Compound  System  Theory  Remark  ¹⁷O quadrupole coupling C_Q (eQV_zz/h) [MHz]  EFG tensor asymmetry
InGaZnO4 in a low-density amorphous state at 5.53 g/cm³  O atom (bonded to 2 In, 1 Ga and 1 Zn; 3.40 Å from the defect) at interstitial H (charge +1; as a hydroxyl; nearest metals Ga at 2.3 Å, In at 2.8 Å, In at 2.9 Å, In at 3.2 Å and In at 3.3 Å)  r2SCAN  such values missed their lab check; a learned potential made the glass  3.87  0.17